DFT results

[r2SCAN+SOC] V3PtN (space group #12), (100)-oriented surface, 13.2 Å thin film: DOS near E_F (about ±0.2 eV) = 0.816 states/eV per atom
[HSE12s] HgSb2 (space group I41/amd), (110) surface, 6.2 Å film (remark: doubtful): DOS near E_F (about ±0.2 eV) = 0.483 states/eV per atom
[HSEsol] La2PdAs (space group #63), (001)-oriented surface, 6.5 Å thin film: DOS near E_F (about ±0.2 eV) = 0.615 states/eV per atom
[DFT-LDA] rhombohedral trinickel diselenide (space group #155): DOS near E_F (about ±0.2 eV) = 0.428 states/eV per atom
[DFT (r2SCAN)] Ta2MoCo (space group P4/mmm), (110) surface, 4.5 Å film: DOS near E_F (about ±0.2 eV) = 0.908 states/eV per atom
[DFT (PBEsol)] Sr2Ag2In, film with its surfaces parallel to the (101) planes, ca. 9 Å thick, in the ordered crystal's own setting, outermost Sr sites occupied by Ca: DOS near E_F (about ±0.2 eV) = 0.654 states/eV per atom
[DFT (PBEsol)] Ti2In (space group P63/mmc): DOS near E_F (about ±0.2 eV) = 1.341 states/eV per atom, shear modulus (VRH average) = 53.57 GPa, modulus of elasticity (Hill average) = 139.3 GPa, elastic modulus C11 = 196.6 GPa, elastic modulus C12 = 113.6 GPa, elastic modulus C13 = 48.90 GPa
[DFT (r2SCAN)] Fe11Si (space group #65), (010)-oriented surface, 17.7 Å thin film: DOS near E_F (about ±0.2 eV) = 0.622 states/eV per atom, DOS spin polarization near E_F = -52.54 %, max. atomic spin moment m_s = 3.007 μ_B
[hybrid DFT (HSE06)] SrAgIn2Sn (space group I4mm): DOS near E_F (about ±0.2 eV) = 0.178 states/eV per atom
[hybrid DFT (HSE06)] HgTl, (110) film, about 11 Å thick, with Zn for the outermost Hg: DOS near E_F (about ±0.2 eV) = 0.398 states/eV per atom
[r2SCAN+SOC] BaPd2Ga (space group #194), (10-10)-oriented surface, 3.8 Å thin film: DOS near E_F (about ±0.2 eV) = 0.568 states/eV per atom
[DFT (r2SCAN)] PdAu8, film with its surfaces parallel to the (110) planes, t_film ≈ 12 Å, surface ∥ parent {100}_cubic (remark: doubtful): DOS near E_F (about ±0.2 eV) = 0.261 states/eV per atom
[DFT-LDA] VPd3Cu2 (space group #123), (101)-oriented surface, 13.2 Å thin film: DOS near E_F (about ±0.2 eV) = 0.735 states/eV per atom
[DFT (PBEsol)] BaPdP (space group #194): DOS near E_F (about ±0.2 eV) = 0.635 states/eV per atom, shear modulus (VRH average) = 30.24 GPa, modulus of elasticity (Hill average) = 80.13 GPa, elastic modulus C11 = 133.8 GPa, elastic modulus C12 = 82.24 GPa, elastic modulus C13 = 40.64 GPa
[HISS] Sc3Mo4 (space group #139): DOS near E_F (about ±0.2 eV) = 0.573 states/eV per atom
[DFT (r2SCAN)] Hf4PdCu (space group #123), (110)-oriented surface, 11.2 Å thin film: DOS near E_F (about ±0.2 eV) = 0.720 states/eV per atom
[DFT (PBEsol)] NiTi (space group #62), (100)-oriented surface, 10.2 Å thin film: DOS near E_F (about ±0.2 eV) = 1.083 states/eV per atom
[DFT (PBEsol)] Au4CuGa, (010) film, about 11 Å thick ({001} on the underlying tetragonal axes), with Pt for the outermost Au: DOS near E_F (about ±0.2 eV) = 0.374 states/eV per atom
[MS-PBEl] Fe3Sn, film with its surfaces parallel to the (10-10) planes, thickness ≈ 9 Å, Pb substituted for the outermost Sn: DOS near E_F (about ±0.2 eV) = 0.608 states/eV per atom, DOS spin polarization near E_F = -30.55 %, max. atomic spin moment m_s = 2.631 μ_B
[v2-sregTM] MgSc2Ir (space group #225): DOS near E_F (about ±0.2 eV) = 0.813 states/eV per atom, average Fermi velocity = 2.866 10⁵ m/s
[DFT (PBEsol)] Co2Ag2Cu (space group #160): DOS near E_F (about ±0.2 eV) = 0.977 states/eV per atom, DOS spin polarization near E_F = -68.60 %, shear modulus (VRH average) = 58.51 GPa, modulus of elasticity (Hill average) = 156.4 GPa, elastic modulus C11 = 274.6 GPa, elastic modulus C12 = 134.7 GPa
[DFT (r2SCAN)] TaWN2 (space group P3m1), (11-20) surface, 4.5 Å film (remark: doubtful: the cells may differ in a second way, such as a distortion that only some of them made, so their differences needn't come from the stated change): DOS near E_F (about ±0.2 eV) = 0.259 states/eV per atom
[DFT-LDA] Ti4C2AsP (space group P-6m2): DOS near E_F (about ±0.2 eV) = 0.650 states/eV per atom
[DFT-LDA] Ca3Ni4In4, (001) film, about 8 Å thick (on the ordered crystal's own axes): DOS near E_F (about ±0.2 eV) = 0.762 states/eV per atom
[HSEsol] vanadium digermanide (space group #139), (100)-oriented surface, 9.7 Å thin film: DOS near E_F (about ±0.2 eV) = 0.461 states/eV per atom
[MS1] Mg6MnGa2 (space group P-62m), (10-10) surface, 6.9 Å film (remark: not the ground state): DOS near E_F (about ±0.2 eV) = 0.548 states/eV per atom, DOS spin polarization near E_F = -22.19 %, max. atomic spin moment m_s = 4.083 μ_B
[HLE17] TiAgAl2 (space group #119), (100)-oriented surface, 3.9 Å thin film: DOS near E_F (about ±0.2 eV) = 1.467 states/eV per atom
[r2SCAN+SOC] Y2PdGe2 (space group #127): DOS near E_F (about ±0.2 eV) = 0.580 states/eV per atom
[r2SCAN+D4] Ga7Al3 (space group #12), (110)-oriented surface, 11.5 Å thin film: DOS near E_F (about ±0.2 eV) = 0.339 states/eV per atom
[hybrid DFT (HSE06)] LaAu (space group #62), (001)-oriented surface, 5.9 Å thin film: DOS near E_F (about ±0.2 eV) = 1.093 states/eV per atom
[MS-PBEl] Heusler ZrNi2In: DOS near E_F (about ±0.2 eV) = 0.783 states/eV per atom, average Fermi velocity = 3.514 10⁵ m/s
[HSEsol] YScAsTe (space group #160), (11-20)-oriented surface, 6.0 Å thin film: DOS near E_F (about ±0.2 eV) = 0.464 states/eV per atom